Simulation summary

Formula, Symmetry, System, Method, Remark, Result
a-InGaZnO₄ cooled at a rate of 270 × 10¹² K/s, -, "O atom (bonded to 3 In and 1 Zn at 1.96 to 2.34 Å), no defects, quench #1", r2SCAN with semicore states, such values missed their lab check; a learned potential made the glass, ¹⁷O quadrupolar coupling constant C_Q -3.46 MHz
diamond cubic Si, Fd-3m, "Au on Si's site next to Sb on Si's site, net spin 2 μB at charge 0 and 1 μB at charge -1", HISS, the spin is unsure; such values missed their lab check, "vertical emission energy for radiative capture of an electron by the defect in charge state 0 0.30 eV; vertical defect-to-conduction-band transition energy, initial charge -1 0.64 eV; vertical luminescence energy for valence-band hole capture, initial defect charge -1 0.78 eV; vertical valence-band-to-defect transition energy, initial charge 0 1.12 eV"
β-Si₃N₄(0001) slab terminated by 6.0 NH₂ and 6.0 NH per square nanometer of surface, -, "C atom (in C6H16HfN2; bonded to 3 H and N; one of 2 alike) of the adsorbed product of the step N-H* + N-Hf(NEtMe)3* → (N)2Hf(NEtMe)2* + HNEtMe (earlier: Hf(NEtMe)4 binds at N-H and loses NEtMe as HNEtMe), 0.67 nm⁻² coverage", r2SCAN ΔSCF on r2SCAN+rVV10 geometries, not checked against measurements; the product may have lower forms, "C 1s core-electron binding energy (CEBE) relative to that of C with 3 H and one N as bonded neighbors in the free TEMAH molecule -1.07 eV; initial-state C 1s binding energy shift with respect to C bound to 3 H and N in gaseous TEMAH -0.41 eV; C 1s BE shift due to core-hole screening, relative to C coordinated by 3 H and N in gas-phase TEMAH -0.66 eV"
Au, "Fm3̄m, No. 225", "cleavage along the (100) plane, cleaved between atomic layers spaced 2.06 Å apart", r2SCAN+rVV10 on r2SCAN geometries, not checked against measurements, "Griffith work of fracture after relaxation in a 1×1 in-plane cell (both fracture surfaces together) 2.75 J m⁻²; unrelaxed cleavage energy (total for both faces) 2.78 J m⁻²; ideal cleavage strength (rigid separation, estimated at the opening where the r2SCAN stress peaks) 16.9 GPa"
clean TiN(100) surface, -, "ordered monolayer of the phosphonic acid C4H11O3P (R-PO(OH)2 → RPO3H* + ½ H2, R = butyl)", r2SCAN+rVV10 on rev-vdW-DF2 geometries, this kind of calculation missed its lab check, "packing density with the lowest energy per molecule among 3.2, 3.74 and 4.48 4.48 molecules/nm²"
bare Ru(0001), -, "reaction Ru(EtCp)2 → C14H17Ru* + H* (by C-H scission; Ru(EtCp)2 = bis(ethylcyclopentadienyl)ruthenium) at a full inhibitor layer of 2,2,6,6-tetramethyl-3,5-heptanedione (enol) (bound by Hthd → C11H19O2* + ½ H2; 1.9 per nm²), 1.57 nm² cell", rev-vdW-DF2//r2SCAN+rVV10, not checked against measurements, E(adsorbed products) − E(separated reactants) 1.26 eV
PH₂* → PH* + H* on Al/Rh-terminated RhAl(110), -, -, harmonic transition-state theory on r2SCAN+rVV10//rev-vdW-DF2, the same calculation in rev-vdW-DF2 missed its lab check on barriers, "base-10 logarithm of the forward reaction rate constant in s⁻¹ at 200 °C 9.2; base-10 logarithm of the forward reaction rate constant in s⁻¹ at 300 °C 10.0; base-10 logarithm of the forward reaction rate constant in s⁻¹ at 400 °C 10.5; log10 of the reverse rate coefficient in s⁻¹ per surface site at 300 °C, for unit coverages of the reacting species 9.8"
"bare NiSi (010) substrate (Pnma axes, b < a, c)", -, "Al atom (bonded to 3 C, and to 2 Ni of the surface) of intact adsorbed AlEt3, 0.89 nm⁻² coverage", RPBE ΔSCF on r2SCAN+rVV10 geometries, "not checked against measurements; the thin slab distorts; the surface is metastable, as it has a lower form; at best metastable, as a reacted form is lower", "core-level Al 2p3/2 binding-energy shift (relative to Al bonded to 3 C in gaseous AlEt3, after adding the adsorbate-free surface's work function) -1.98 eV"
atomic O adsorbed on α-quartz SiO2(0001) with 9.7 F per nm², -, adsorbate density 0.70 nm^-2, HSE06-D3//r2SCAN+rVV10, not checked against measurements; a bond of the surface opens, "energy of adsorption, negative when adsorption is favorable -0.81 eV; adsorption energy relative to ½ O₂ 1.90 eV"
protonolysis reaction SiH₂Cl₂(g) + (CH₃)₂NNH₂(g) → SiHCl₂NHN(CH₃)₂(g) + H₂(g), -, -, PW6B95-D3(BJ)//ωB97X-D3(BJ), -, enthalpy change of the reaction at 298 K -66.9 kJ mol⁻¹
gas-phase ion-pair formation e⁻ + SiMe(vinyl) → Si(vinyl)⁺ + CH3⁻ + e⁻, -, -, PBE0-D3(BJ)//ωB97X-D3(BJ), not checked against measurements, thermochemical onset at 0 K 9.97 eV
aqueous Si-O bond rupture in the Si(NH₂)₂(OH)-OSiH₃ cluster model of Si oxynitride with HF₂⁻ as the etching species, -, "3 added explicit waters, c(etchant) = 1 mol/L, along the associative path", ωB97M-V/SMD//B3LYP-D4, "this method missed its lab check; probably overstates the barrier, as another protonated group would leave first", gas-phase electronic energy component of the Gibbs free energy of activation at 25 °C 87.7 kJ mol⁻¹; continuum solvation contribution to ΔG‡ at 25 °C -10.0 kJ mol⁻¹; ΔZPE term of the free-energy barrier ΔG‡ at 25 °C -4.7 kJ mol⁻¹; thermal enthalpy contribution to the Gibbs free energy of activation at 25 °C -0.8 kJ mol⁻¹; -TΔS term in the Gibbs free energy barrier at 25 °C -0.1 kJ mol⁻¹
polar orthorhombic (Pca21) HfO2 with La on 6.25% of the cation sites and compensating vacancies on 1.56% of the O sites, -, "stress-free, one quasi-random Hf30La2O63 cell, single domain, axis 1 the long one and 3 along the polarization as counted from fluorite", DFT-LDA, not checked against measurements, stiffness coefficient C11 390 GPa; stiffness coefficient C22 380 GPa; stiffness coefficient C33 376 GPa; stiffness coefficient C23 133 GPa; stiffness coefficient C13 128 GPa; stiffness coefficient C12 157 GPa
"the second transition state in the aqueous cleavage of the Si-N bond of SiF-NH at a corner of the cage Si4(NH)6, whose other corners bear H (a cluster model of silicon nitride) by HF with H3O⁺", -, "3 further explicit waters, etchant at 1 mol/L, its parts already together, associative path; at this point: Si-N breaks", ωB97M-V/SMD//B3LYP-D4, -, Si–N(leaving group) Wiberg bond index 0.23; intrinsic atomic orbital partial charge on the central silicon atom 1.91 e; charge of the departing N atom in the intrinsic atomic orbital basis -0.98 e
the reaction SiH2N(CH3)2* → N(CH3)2* + SiH2* on Si-terminated NiSi2(111), -, -, harmonic transition-state theory on RPBE//rev-vdW-DF2, -, "base-10 logarithm of the forward reaction rate constant in s⁻¹ at 200 °C 10.7; base-10 logarithm of the forward reaction rate constant in s⁻¹ at 300 °C 11.2; base-10 logarithm of the forward reaction rate constant in s⁻¹ at 400 °C 11.6; log10 of the reverse rate coefficient in s⁻¹ per surface site at 300 °C, for unit coverages of the reacting species 8.4"
"breakdown of surface-bound SiH₃SiH₂ to adsorbed SiH₃ and SiH₂ fragments on (010)-oriented ScSi (Sc/Si surface termination, unit cell edges c < a < b)", -, -, optB88-vdW//rev-vdW-DF2, the same calculation in rev-vdW-DF2 missed its lab check, "intrinsic activation energy of the surface step, from the adsorbed reactant 0.80 eV"
amorphous TiO2 with 4.1 OH per nm², -, "H2O adsorbed on a full inhibitor layer of bis(dimethylamino)dimethylsilane (bound by SiMe2(NMe2)2 + H* → SiC4H12N* + C2H7N; 2.0 per nm²), 1.46 nm² cell", transition-state theory on rev-vdW-DF2//r2SCAN+rVV10, r2SCAN+rVV10 missed its lab check on layers' densities and losses; one patch of a glass that a learned potential made, "molecular desorption activation energy from the local Arrhenius slope at 250 °C 0.51 eV; lg(k_des/s⁻¹), molecular desorption, T = 150 °C 10.7; lg(k_des/s⁻¹), molecular desorption, T = 250 °C 11.8; lg(k_des/s⁻¹), molecular desorption, T = 350 °C 12.6; lg(k_des/s⁻¹), molecular desorption, T = 450 °C 13.2"
LiCu₂P₂, "I4/mmm, No. 139", structure optimized with r2SCAN, PBEsol + Boltzmann transport with a constant relaxation time, the same calculation in r2SCAN missed its lab check on Hall coefficients for a constant mean free path, "weak-field ordinary Hall coefficient at 295 K with the magnetic field along the a axis 2.31 ×10⁻¹⁰ m³/C; normal Hall coefficient at 295 K in a weak magnetic field parallel to c (negative for n-type conduction) 1.35 ×10⁻¹⁰ m³/C; low-field ordinary Hall constant at 295 K, averaged over field directions (positive if hole-like) 1.99 ×10⁻¹⁰ m³/C"
"single Pt atom on a free-standing 1H-MoS₂ sheet one layer thick, with one S vacancy on its upper face, stretched 2% biaxially", -, -, r2SCAN+rVV10, this method missed its lab check, "Eb at the lowest-energy site, relative to the free atom (positive = bound) 6.05 eV; saddle-point energy for permeation relative to the free atom -1.47 eV; energy at the most stable site relative to bulk Pt 0.06 eV; energy relative to bulk Pt at the transition state for passing through 4.64 eV; energy relative to an adatom on the pristine sheet at its deepest site -2.79 eV; energy at the through-sheet saddle point with respect to an adatom on the defect-free sheet 1.79 eV"
3C-SiC, "F4̄3m, No. 216", "nitrogen–hydrogen complex (N_C–Hᵢ), most stable geometry for each charge state", DD-r2SCAN, not checked against measurements, "P_min (q = 0), lowest principal value of the elastic dipole tensor Pij (P > 0 for expansion) -2.6 eV; middle principal value of the elastic dipole tensor Pij at q = 0 (positive = expands the crystal) -0.4 eV; maximum eigenvalue of the elastic dipole tensor Pij for q = 0 (positive = expansive) 0.6 eV"
a-Al₂O₃ (7.2 F/nm²), -, "N atom (bonded to 2 H and N, and to Al of the surface) of intact adsorbed N2H4, 0.90 nm⁻² coverage", r2SCAN on r2SCAN+rVV10 geometries, "one small patch, and a learned potential made the glass; the surface is metastable, as it has a lower form", "ground-state q_Bader(N) -0.95 e; QTAIM charge of N in the presence of the core hole, including the hole's charge -1.01 e; core-hole-induced increase in the adsorbate's Bader electron count (overestimates CT) 0.11"
dissociative electron attachment to gas-phase Pd(CO)₃ producing Pd(CO)₂⁻ and CO, -, -, r2SCAN-D4//ωB97X-D3(BJ), not checked against measurements, thermochemical onset at 0 K 0.13 eV
rutile GeO₂, -, "gallium interstitial (Gaᵢ), in the energetically most favorable arrangement on its migration route", GGA-PBEsol, a rival form or path lies close; not checked against measurements, "lowest principal elastic dipole moment at charge +3 and EF = Ev (positive sign: defect expands the lattice) 21.0 eV; median eigenvalue of Pij for q = +3 and EF = Ev (positive = lattice expansion) 21.7 eV; highest elastic dipole principal value for the defect with charge +3, Fermi level at the top of the valence band (expansion positive) 39.5 eV"
one Ag atom on free-standing graphene with a four-atom hole (one C and its three neighbours) whose 6 rim atoms each carry one H, -, -, r2SCAN+rVV10, not checked against measurements, energy barrier for passing through the monolayer from the landing site 0.94 eV